DFT results

According to LDA, the (110) surface plane of orthorhombic Rh₃Ir in Pmmm, No. 47 (d_slab = 4.4 Å) has an E_vac − E_F of 5.55 eV.
According to r2SCAN, the (11-20) surface plane of rhombohedral NiFe₂Mn in R-3m, No. 166 (d_slab = 6.1 Å) (remark: doubtful) has an E_vac − E_F of 3.89 eV.
At the r2SCAN level, the (110) surface of Ta5Mn4Fe in P4/mmm (8.6 Å film) shows an E_vac − E_F of 4.78 eV.
According to PBEsol, a thin film exposing the (11-20) face of PdBaP (thickness ≈ 8 Å, indices referred to the ordered cell, La substituted for the outermost Ba) has an E_vac − E_F of 3.82 eV.